We ran r2SCAN on K4PaNp3O12 (C2/m) and found that its formation energy per atom is -3.06 eV/atom.